melt-quenched amorphous InGaZnO4 (quench rate 3 K/ps), In atom (bonded to 5 O; 2.50 Å from the defect) (the lower in coupling of 2 such) at an O vacancy holding two H (charge +2; as one H on metal and a hydroxyl; the missing O was bonded to 2 In and 1 Zn; nearest metals In at 2.1 Å, Zn at 2.1 Å, In at 2.2 Å, Ga at 2.9 Å and Zn at 3.4 Å)
functional: LAK on r2SCAN geometries
remark: such values missed their lab check, which had only other elements; a learned potential made the glass
quadrupole coupling constant C_Q of ¹¹⁵In: 350 MHz